First-principles data

According to PBEsol, a neutral Ga vacancy (site 3 of 3) in Ga3AlNAs3 [Pm] (32-atom cell) has a calculated energy gap between occupied and unoccupied states of 0.000 eV.
At the PBEsol level, a (100) thin film of YAu (about 11 Å thick, with Ag for the outermost Au) shows a calculated bandgap of 0.0 eV.
At the TM level, the neutral hafnium self-interstitial (Hfᵢ) in orthorhombic BaHfS₃ [Cmcm, orthorhombic] (30-atom cell, from the pure elements) (remark: doubtful: it includes the strain energy of another functional's geometry) shows a formation energy E_f of -0.4 eV.
At the r2SCAN+SOC level, tetragonal SnZn₂HgS₄ [P-42m, tetragonal] shows a formation energy per atom of -0.5 eV atom⁻¹.
According to LDA, trigonal CsNa₂Bi(0001) [P-3m1, trigonal] (11.4 Å film) (remark: doubtful: it includes the strain energy of another functional's geometry) has a specific surface energy of 0.1 J/m2.
At the TASK level, monoclinic YTiSi₂O₇ [C2, monoclinic] shows a calculated largest spacing between adjacent energy levels near the Fermi level of 3.868 eV and a calculated energy gap between occupied and unoccupied states of 1.074 eV.
According to PET-OMAD-S (machine-learned potential), yttrium replacing bismuth (Y_Bi) in rhombohedral Bi₂Se₃ (1 in 14) (remark: doubtful: it includes the strain energy of another functional's geometry) has a substitution energy of -3.5 eV.
According to r²SCAN, a neutral Ta vacancy in Ta2Ni9Al [P4/mmm] (48-atom cell, from the pure elements) has a formation energy E_f of 1.1 eV.
At the r²SCAN level, MgZn2-type CeOs₂ shows an average volume per atom of 18 Å^3/atom.
At the PBEsol level, a (110) film of PtPdTe4 (about 12 Å thick (on the ordered crystal's own axes), with S for the outermost Te) shows a mean distance to the closest neighbouring atom of 2.568 Å, a z_max − z_min of the atomic positions of 10.53 Å and a first-neighbor distance from a substitutional site to the film's host atoms of 2.275 Å.
At the r²SCAN level, Cr substituting for Ga in Mo2GaC MAX phase [P63/mmc] (1 in 8) shows a DOS within ~0.4 eV of E_F of 0.581 states/eV per atom, a DOS spin polarization near E_F of 8.62 %, a net magnetic moment of the simulation cell (spin only) of 3.529 Bohr magnetons and a largest atomic spin magnetic moment of 3.555 Bohr magnetons.
According to HSE06, indium replacing hafnium (In_Hf) in orthorhombic HfV₂MoO₁₀ [Pmn2₁, orthorhombic] (1 in 4) has a calculated largest spacing between adjacent energy levels near the Fermi level of 1.939 eV, a calculated energy gap between occupied and unoccupied states of 1.620 eV, a net magnetic moment of the simulation cell (spin only) of 1 Bohr magnetons and a largest atomic spin magnetic moment of 0.501 Bohr magnetons.
According to PBEsol+SOC, Cr substituting for Y in YB6 [Pm-3m] (1 in 4) has a DOS within ~0.4 eV of E_F of 0.147 states/eV per atom, a net magnetic moment of the simulation cell (spin only) of 3.976 Bohr magnetons, a largest atomic spin magnetic moment of 3.631 Bohr magnetons and a largest single-atom μ_orb (magnitude) of 0.016 Bohr magnetons.
At the HSE06 level, a neutral O vacancy (next to 1 Ge, 1 Hf and 1 Si) in HfGeSi2O8 [Immm] (36-atom cell) shows a calculated largest spacing between adjacent energy levels near the Fermi level of 3.593 eV and a calculated energy gap between occupied and unoccupied states of 3.593 eV.
At the HSE06 level, rhombohedral MgYPd₄Sn₂(11-20) [R-3m, rhombohedral] (6.9 Å film) (remark: doubtful: it includes the strain energy of another functional's geometry) shows a specific surface energy of 1.1 J/m2.
According to PBEsol, cubic Eu₂RuH₆(110) [Fm-3m, cubic] (7.8 Å film) has an E_vac − E_F of 2.7 eV.
At the MS0 level, a (010) thin film of LaIrAl (about 8 Å thick (on the ordered crystal's own axes), with In for the outermost Al) shows a DOS within ~0.2 eV of E_F of 0.760 states/eV per atom.
According to rMS-RPBEl, tetragonal Rh₃Ga [I4/mmm, tetragonal] (remark: doubtful: it includes the strain energy of another functional's geometry) has a formation energy per atom of -0.4 eV atom⁻¹.
At the PBEsol+DMFT level, a neutral Co vacancy in NbIrCo4 [F-43m] (24-atom cell) shows a largest persistent d-electron local moment in the paramagnet of 0.744 Bohr magnetons and a largest unscreened (instantaneous) d-shell local moment of 1.742 Bohr magnetons.
At the LDA level, aluminum replacing tin (Al_Sn) (site 3 of 6) in monoclinic Sn₆GeSi₅ [Pm, monoclinic] (1 in 12) shows a substitution energy of 0.2 eV.
At the PBEsol level, a neutral ruthenium antisite on the lithium site (Ru_Li) in monoclinic LiRuO₃ [C2/m, monoclinic] (30-atom cell, from the pure elements) shows a formation energy E_f of 2.5 eV.
According to HSE06, a neutral scandium vacancy (V_Sc) (next to 3 As and 3 Te) in triclinic Sc₆GeAs₂Te₃ [P-1, triclinic] (36-atom cell) has a DOS within ~0.4 eV of E_F of 0.231 states/eV per atom.
According to HSE06, orthorhombic LuSn₂(001) [Cmcm, orthorhombic] (8.5 Å film) (remark: doubtful: it includes the strain energy of another functional's geometry) has a specific surface energy of 0.9 J/m2.
According to r²SCAN, hafnium replacing tantalum (Hf_Ta) in rhombohedral Ta₂Mn₃Ge [R-3m, rhombohedral] (1 in 8) has a DOS within ~0.4 eV of E_F of 0.695 states/eV per atom, a DOS spin polarization near E_F of -1.27 %, a net magnetic moment of the simulation cell (spin only) of 20.05 Bohr magnetons and a largest atomic spin magnetic moment of 2.245 Bohr magnetons.
At the HSE06 level, sulfur replacing arsenic (S_As) (site 4 of 4) in triclinic ordered AlP₀.₅As₀.₅ [P1, triclinic] (1 in 8) (remark: doubtful: it includes the strain energy of another functional's geometry) shows a substitution energy of 0.6 eV.
At the PBEsol level, a (010) thin film of HfZr₃Nb (about 14 Å thick (on the ordered crystal's own axes), with Sc for the outermost Zr) shows a calculated bandgap of 0.0 eV.
At the r2SCAN+SOC level, rhombohedral Y₂InP(11-20) [R-3m, rhombohedral] (5.8 Å film) shows a DOS within ~0.2 eV of E_F of 0.771 states/eV per atom.
At the RPA@r2SCAN level, tetragonal ZnCuS₂ [P-4m2, tetragonal] (remark: doubtful: it includes the strain energy of another functional's geometry) shows an excess enthalpy over a mechanical mixture of F-43m ZnS and F-43m CuS of 78.89 meV/atom.
According to vdW-DF-cx, a neutral phosphorus vacancy (V_P) in tetragonal ordered AlP₀.₂Sb₀.₈ [I-4, tetragonal] (40-atom cell, from the pure elements) (remark: doubtful: it includes the strain energy of another functional's geometry) has a formation energy E_f of 3.7 eV.
According to r²SCAN, orthorhombic FeCo₆Ga₅(010) [Cmmm, orthorhombic] (6.0 Å film) has a calculated bandgap of 0.0 eV.
At the PBEsol level, zinc replacing copper (Zn_Cu) (site 2 of 2) in hexagonal Cu₆InSn [P-6m2, hexagonal] (1 in 18) shows a DOS within ~0.4 eV of E_F of 0.274 states/eV per atom.
At the HSE06 level, MnAu2Ag6 [P-1] shows a magnetization M of 0.5 μ_B/atom.